Task: estimate the DFT-PBE result for SrAg4PSb in R3m, rhombohedral (-3% equibiaxial strain in (0001)).
Answer: density of states within about 0.2 eV of the Fermi level 0.194 states/eV per atom

Task: estimate the PBE+D3 result for SbTe3 in R3m (at 2 GPa).
Answer: density of states within about 0.2 eV of the Fermi level 0.619 states/eV per atom and mean Fermi velocity 7.792 10⁵ m/s

Task: estimate the DFT-PBEsol result for CuZn2GaSe4 in R3m, rhombohedral (+2% equibiaxial strain in (0001)).
Answer: density of states within about 0.2 eV of the Fermi level 0.225 states/eV per atom, energy relative to the unstrained cell 6.605 meV/atom and mean in-plane stress, positive in tension 2.350 GPa

Q: What does WC give for W3Mn3Pt2 in P-6m2, hexagonal?
A: The density of states within about 0.2 eV of the Fermi level is 0.942 states/eV per atom.

Q: What does DFT-PBE give for ordered Hf0.75Zr0.25N in I4/mmm, tetragonal?
A: The density of states within about 0.2 eV of the Fermi level is 0.309 states/eV per atom.

Task: estimate the DFT-PBE result for Ti4ZnSnN2 in P-6m2 (+1% biaxial strain in the (0001) plane, other dimensions held).
Answer: density of states within about 0.2 eV of the Fermi level 0.574 states/eV per atom

Task: estimate the DFT-PBE result for ordered PtGe0.25Si0.75 in R3, rhombohedral (in the Co4GeSi3 lattice).
Answer: density of states within about 0.2 eV of the Fermi level 0.248 states/eV per atom

Q: What does WC give for ordered Ta0.6Nb0.4C in C2/m, monoclinic (+2.4% equibiaxial strain in (010))?
A: The density of states within about 0.2 eV of the Fermi level is 0.346 states/eV per atom.

Task: estimate the DFT-PBE result for NbWS3Se in P3m1 (+2% uniaxial strain along [11-20], other dimensions held).
Answer: density of states within about 0.2 eV of the Fermi level 0.449 states/eV per atom

Task: estimate the PW91 result for beta-Cr2N in P-31m.
Answer: density of states within about 0.2 eV of the Fermi level 1.031 states/eV per atom

Q: What does PBEsol+D3(BJ) give for AgLiCuS2 in I-4m2 (at 8 GPa)?
A: The density of states within about 0.2 eV of the Fermi level is 0.512 states/eV per atom.

Q: What does SCAN give for Cr3Si in Pm-3n (+1% biaxial strain in the (110) plane)?
A: The density of states within about 0.2 eV of the Fermi level is 0.658 states/eV per atom.